compound	space group	functional	V/N [Å3/atom]
Ba3Cr2NpO9	P-3m1	r2SCAN+U	13.6
Nb3 Sc2 Si4	Pnma	DFT (r2SCAN)	16.8
Be3Mn4Si3O12Te	P-43n	r2SCAN+U	13.0
Hf3 Rh12 Sc1	P4/mmm	DFT (r2SCAN)	15.0